At the PBEsol on HSE06 geometries level, interstitial H (charge -1; 1.5 Å into the amorphous SiO2 from the interface at the Si face (0001) of 4H-SiC; nearest its centre are H at 0.0 Å, C at 1.1 Å and H at 1.7 Å) in a stack of SiO<sub>2</sub>/4H-SiC structure (polar faces) after nitridation (remark: atoms' shifts narrowly missed their lab check; one small model of the interface; includes a wider rearrangement of the stack; atoms move off their sites) shows a defect-induced initial-state C 1s core-level shift for one atom 3.9 Å from the defect center of -0.37 eV and a defect-induced initial-state O 1s core-level shift for one atom 3.9 Å from the defect center of -0.45 eV.